Computed values

- Cu diffusion along the coherent interface of Al(111) with Ti-terminated TiN(111), matched at 1:1 surface cells, rotated by 0°, TiN strained by -5.6% and -5.6%: r2SCAN meta-GGA (remark: this method missed its lab check; an idealized interface) energy of the substitutional Cu above the most stable state of Cu there 0.00 eV, energy of the pair of substitutional Cu and a vacancy on Al sites above the most stable state of Cu there 0.76 eV